{"compound": "tetragonal TiCoGa5", "space_group": "I4/mmm", "method": "DFT-r2SCAN", "bulk elastic modulus [GPa]": 114}
{"compound": "CsKBi2Nb2WO12", "space_group": "C2", "method": "DFT-r2SCAN", "bulk elastic modulus [GPa]": 35}
{"compound": "orthorhombic Cu3SeCl2", "space_group": "Imm2", "method": "DFT-r2SCAN", "bulk elastic modulus [GPa]": 55}
{"compound": "OsSbO4", "space_group": "C2/c", "method": "DFT-r2SCAN", "bulk elastic modulus [GPa]": 116}
{"compound": "Cr2(TeO3)3", "space_group": "P63/m", "method": "DFT-r2SCAN", "bulk elastic modulus [GPa]": 48}
{"compound": "monoclinic Ag12Mo4O17", "space_group": "P2/m", "method": "DFT-r2SCAN", "bulk elastic modulus [GPa]": 70}
{"compound": "tetragonal BeAl2C2", "space_group": "P-4m2", "method": "DFT-r2SCAN", "bulk elastic modulus [GPa]": 169}
{"compound": "trigonal KLiTa2W16Se6S30", "space_group": "P-3m1", "method": "r2SCAN+rVV10", "bulk elastic modulus [GPa]": 42}
{"compound": "Ca2TiO3", "space_group": "P63/mmc", "method": "DFT-r2SCAN", "bulk elastic modulus [GPa]": 135}
{"compound": "rhombohedral Mg8Rh3IrCu12", "space_group": "R-3m", "method": "DFT-r2SCAN", "bulk elastic modulus [GPa]": 122}
{"compound": "trigonal KZr2O2N", "space_group": "P-3m1", "method": "DFT-r2SCAN", "bulk elastic modulus [GPa]": 145}
{"compound": "rhombohedral NaScZr2N4", "space_group": "R-3m", "method": "DFT-PBEsol", "bulk elastic modulus [GPa]": 151}
{"compound": "monoclinic Mg9Mo3O16", "space_group": "P2", "method": "r2SCAN+U", "bulk elastic modulus [GPa]": 146}
{"compound": "monoclinic lithium antimonate", "space_group": "C2/m", "method": "DFT-r2SCAN", "bulk elastic modulus [GPa]": 90}
{"compound": "CaNiBN", "space_group": "P4/nmm", "method": "DFT-r2SCAN", "bulk elastic modulus [GPa]": 139}
{"compound": "Y2NiCuC2", "space_group": "I4/mmm", "method": "DFT-PBEsol", "bulk elastic modulus [GPa]": 136}
{"compound": "Sr2CuO2(O2)", "space_group": "P-1", "method": "r2SCAN+U+rVV10", "bulk elastic modulus [GPa]": 83}
{"compound": "triclinic NbSeS2", "space_group": "P-1", "method": "r2SCAN+rVV10", "bulk elastic modulus [GPa]": 46}
{"compound": "MgAl6O10", "space_group": "Cm", "method": "DFT-r2SCAN", "bulk elastic modulus [GPa]": 207}
{"compound": "orthorhombic Cs2ZrSnTe4", "space_group": "Pbcm", "method": "r2SCAN+rVV10", "bulk elastic modulus [GPa]": 31}
{"compound": "cubic Cs5K24", "space_group": "I-43m", "method": "DFT-r2SCAN", "bulk elastic modulus [GPa]": 3}
{"compound": "hexagonal LaNb3O6", "space_group": "P-62m", "method": "DFT-r2SCAN", "bulk elastic modulus [GPa]": 165}
{"compound": "trigonal Co2NiCuAl6", "space_group": "P3m1", "method": "DFT-r2SCAN", "bulk elastic modulus [GPa]": 142}
{"compound": "triclinic Ba20OTe19", "space_group": "P-1", "method": "r2SCAN+rVV10", "bulk elastic modulus [GPa]": 29}
{"compound": "triclinic Cu3Mg16O19", "space_group": "P1", "method": "r2SCAN+U", "bulk elastic modulus [GPa]": 168}
{"compound": "MgIn2Te4", "space_group": "P-42m", "method": "DFT-PBEsol", "bulk elastic modulus [GPa]": 27}
{"compound": "orthorhombic Sn2GeO6", "space_group": "Pbcn", "method": "DFT-r2SCAN", "bulk elastic modulus [GPa]": 216}
{"compound": "ScSnS2Br", "space_group": "Pnma", "method": "r2SCAN+rVV10", "bulk elastic modulus [GPa]": 35}
{"compound": "trigonal Ni3Al2Ge", "space_group": "P-3m1", "method": "DFT-r2SCAN", "bulk elastic modulus [GPa]": 177}
{"compound": "MgZn4S5", "space_group": "P3m1", "method": "DFT-r2SCAN", "bulk elastic modulus [GPa]": 74}
{"compound": "monoclinic Mo2Zn", "space_group": "P2_1/m", "method": "DFT-r2SCAN", "bulk elastic modulus [GPa]": 198}
{"compound": "rhombohedral Ba2La2Bi3", "space_group": "R-3m", "method": "r2SCAN+rVV10", "bulk elastic modulus [GPa]": 21}